Simulation summary

| crystal | space group | functional | remark | calculated band gap [eV] |
|---|---|---|---|---|
| BaAuBiSe₃ | P2₁/m | DFT-HSE06 | doubtful: the cell's symmetry or starting geometry may have kept it from a lower structure | 1.35 |